First-principles data

ordered In$_{2}$Ge$_{0.5}$Si$_{0.5}$S$_{2}$ in P3m1; a calculation of effective masses (r²SCAN on HSE06's structure, without spin-orbit coupling); hole mass in the lightest direction: 0.41 mₑ; hole mass in the heaviest direction: 2.78 mₑ; holes' distance to the next band at their edge: 0.00 eV; electrons' least distance to the next band, among the states near their edge: 0.24 eV; holes' least distance to the next band, among the states near their edge: 0.00 eV; distance from the electrons' edge to the other spin's: 0.00 eV